Calculated properties

Formula	Symmetry	Case	Method	Remark	Result
monoclinic S3TaTeW	Cm	two-dimensional structure, 1L	DFT-LDA	-	electronic DOS in a window of about ±0.2 eV centered on the Fermi energy 0.561 states/eV per atom
hexagonal AuMg3Pd2Sc3	P-62m	-	PET-OMat-S (machine-learned potential)	without LO-TO splitting	ω_max(Γ) 294 cm⁻¹
monoclinic HfSe10Sn4	C2/m	Sb incorporated on the Se sublattice (Sb_Se) (site 4 of 5), 1 in every 20 substituted	PET-OMat-S+D3(BJ) (machine-learned potential)	-	substitution energy E_sub 1.21 eV
monoclinic CuNaPRb	P2_1/m	neutral P-site vacancy (V_P), simulation box of 32 atoms	HSE	doubtful: the result may have an error that comes from the set-up or the analysis	largest local spin magnetic moment μ_spin 0.033 Bohr magnetons
rhombohedral CdGaSbSe	R3m	-	r²SCAN+SOC	-	CBM effective mass 0.04 m0
LiAgPb2Cl6	R3	neutral O interstitial, 40-atom cell	vdW-DF3-opt2	-	theoretical largest gap near EF 2.584 eV; theoretical E_LUMO − E_HOMO 2.584 eV
monoclinic PbSSnTe(010) surface	Cm	4.3 Å slab	DFT-LDA	-	VBM depth below vacuum 4.79 eV
tetragonal Hf4Ir3Zn	I4/mmm	neutral Ir-on-Zn antisite (Ir_Zn), 32-atom cell, μi = μi(pure element)	MACE-MPA-0 (machine-learned potential)	-	ΔEf -1.24 eV
rhombohedral GeNiO3(0001) surface	R-3	4.5 Å slab	HSE	-	theoretical band gap 4.47 eV
HfIr2Sc	-	(100)-oriented slab, around 9 Å thick, {110} surface in the parent cubic setting, substitutional Rh on the outermost Ir sites	GGA-PBEsol	-	work function Φ 4.16 eV
trigonal Au2CNV4	P-3m1	-	PBEsol+SOC	-	theoretical band gap 0.00 eV
orthorhombic AlIn3P2Sb2	Fmm2	neutral interstitial Sb (Sb_i), 32-atom cell, μi = μi(pure element)	GGA-PBEsol	-	ΔEf 2.52 eV
triclinic As5Ga3In3P	P1	-	r²SCAN	-	average distance from In to its 4 nearest neighbors 2.616 angstrom
Hf2Ta2S5Se3	P3m1	neutral Se-on-S antisite (site 5 of 5), 36-atom cell, from the pure elements	rVV10	-	ΔEf 0.53 eV
HfCu2Al	P63/mmc	neutral Cu interstitial, 32-atom cell	GGA-PBEsol	-	electronic DOS in a window of about ±0.4 eV centered on the Fermi energy 0.342 states/eV per atom
monoclinic Au3In2Pt(100) surface	C2/m	19.0 Å slab	HSE	-	electronic DOS in a window of about ±0.2 eV centered on the Fermi energy 0.258 states/eV per atom
monoclinic Cu2In2S6Si	Cc	neutral In-on-Si antisite (In_Si), 44-atom cell, μi = μi(pure element)	r²SCAN	-	ΔEf 2.06 eV
MnAu5Cu6	Immm	(001) surface, 11.8 Å film	r²SCAN	-	average nearest-neighbor distance 2.647 angstrom; extent of the slab's atomic coordinates along the surface normal 10.05 angstrom; shortest nearest-neighbor distance 2.605 angstrom
cubic PRhSe(110) surface	P2_13	8.2 Å slab	GGA-PBEsol	-	work function Φ 4.65 eV
monoclinic Ag2GaS3(010) surface	Cc	12.0 Å slab	r²SCAN	-	surface formation energy 0.48 J/m^2
MoSi2-type AlCr2	-	Ir incorporated on the Cr sublattice (Ir_Cr), 1 in every 18 substituted	r²SCAN	-	electronic DOS in a window of about ±0.4 eV centered on the Fermi energy 0.651 states/eV per atom
cubic MgPt6Zn	Fm-3m	-	PET-OMat-S (machine-learned potential)	-	atomic volume 15.3 Å³/atom
Au4ZnGe	Fddd	(010) surface, 6.7 Å film	vdW-DF2	doubtful: it includes the strain energy of another functional's geometry	surface formation energy 0.15 J/m^2
tetragonal Al4LaSc5(110) surface	P4/mmm	9.5 Å slab	r²SCAN	-	electronic DOS in a window of about ±0.2 eV centered on the Fermi energy 0.810 states/eV per atom